Simulation summary

Within r²SCAN+rVV10, Ru4Ir6Sb11Te9 [P1] is found to have a shear elastic modulus of 79 GPa and a Young's modulus of 198 GPa.
Within r2SCAN, NaCaPt6Cu2B2 [P6/mmm] is found to have an atomic volume of 15.5 Å³ per atom.
Y6Hf12Ga4N9(10-1) surface [C2/m] was studied in r2SCAN, where its γ_surf equals 2.07 J m-2.
Within r²SCAN+rVV10, K2Na2TlHg2VSe6S2 [P2] is found to have a formation energy of -0.82 eV per atom.
Within r2SCAN, CsTi2TaS6(11-22) surface [P-6c2] is found to have a vacuum work function of 4.25 eV.
Within r2SCAN, Rh4PtCu4Zn7Ge2 [P4/mmm] is found to have a theoretical density of 10.26 g/cm3, an energy above the convex hull of competing phases of 62 meV/atom, a cohesion energy of 3.72 eV per atom and a total DOS at the Fermi energy of 0.29 per eV per atom.
Within r²SCAN+rVV10, ReBr3 [R-3m] is found to have a magnetic moment per atom of 0.00 μ_B/atom.
La3YO6 [Ibca] was studied in PBE0, where its theoretical smallest direct band-gap energy E_g,dir equals 5.88 eV, its theoretical density equals 5.75 g/cm3 and its energy above the convex hull of competing phases equals 22 meV/atom.
LiCa2IBr2ClF [P1] was studied in HSE06, where its theoretical band gap E_g equals 5.64 eV.
HfMo6S14I4Br2Cl6 [C2] was studied in HSE06, where its theoretical smallest direct band-gap energy E_g,dir equals 2.78 eV.
Zr3Ag2Al(001) surface [P4/mmm] was studied in r2SCAN, where its γ_surf equals 1.50 J m-2.
Within r2SCAN, V4Mo3Tc [Pmmm] is found to have an atomic volume of 14.5 Å³ per atom.
Ni4IrB3 [I4/mcm] was studied in r2SCAN, where its formation energy equals -0.12 eV per atom.
Hf2N2Po [P-4m2] was studied in r2SCAN, where its theoretical band gap E_g equals 0.16 eV.
Within r2SCAN, Ti2W3N6 [P63/mcm] is found to have a formation energy of -1.03 eV per atom.
Within r²SCAN+rVV10, AsS3(0001) surface [P321] is found to have a γ_surf of 0.09 J m-2.
K2Nb3O6 [P63/mcm] was studied in r2SCAN, where its shear elastic modulus equals 72 GPa and its Young's modulus equals 181 GPa.
Tl2Pb2O3 [R-3m] was studied in HSE06, where its HSE06 energy gap of a single layer in vacuum equals 0.65 eV.
Within r2SCAN, LaThSc2Ge2 [P4/mmm] is found to have a formation energy of -0.76 eV per atom.
Within r²SCAN+U, Ni9O10 [P-1] is found to have a bulk modulus B of 189 GPa.
Within r²SCAN+rVV10, GeOF2 [Pnma] is found to have an atomic volume of 11.2 Å³ per atom.
Be on Al's site in Sr12Al14O32Te [I-4] was studied in the study of a defect (r²SCAN, against HSE06's band edges, with one trapped carrier's self-interaction removed), where its dopant E_form (mid-gap Fermi level) equals 0.03 eV.
Within r²SCAN+rVV10, MgIr2S4 [Fd-3m] is found to have an atomic volume of 18.5 Å³ per atom.
Li4Sc3Zr7Co8Cu3Sn6Sb4(001) surface [Cm] (no spin) was studied in r2SCAN (remark: may be polar), where its γ_surf equals 1.66 J m-2.
Within r2SCAN, K6Ir2O9 [Pmmn] is found to have a first-step weight loss due to O2 release of 2.1 %.
Within r2SCAN, ThCo3 [Cmcm] (no spin) is found to have an atomic volume of 15.1 Å³ per atom.
Within r²SCAN+U, Sr6MgCo2WO14 [P4/n] is found to have a theoretical density of 5.79 g/cm3, an energy above the convex hull of competing phases of 32 meV/atom and a total DOS at the Fermi energy of 0.04 per eV per atom.
Within HSE06, Sm2Zr2O5SeS [P4/nmm] (remark: 4f levels left out) is found to have a theoretical smallest direct band-gap energy E_g,dir of 2.66 eV and a theoretical band gap with SOC of 2.49 eV.
Within r2SCAN, Sr20TiO21 [P-3] is found to have a formation energy of -2.92 eV per atom.
Within r2SCAN, a neutral Bi vacancy in Y5AgCdBi [Fmmm] (Bi-rich) is found to have a defect formation enthalpy ΔH_f of 3.89 eV.
Pb2PoO6 [P-31m] was studied in r2SCAN, where its theoretical density equals 9.25 g/cm3, its energy above the convex hull of competing phases equals 60 meV/atom and its cohesion energy equals 3.71 eV per atom.
Ir2MnSi [I4/mmm] was studied in r2SCAN, where its maximum local moment m_max equals 3.67 μB, its magnetic polarization J equals 0.00 T, its absolute DOS spin polarization at E_F equals 0.00 % and its FM stabilisation energy against the most favourable competing order equals -15 meV per magnetic atom.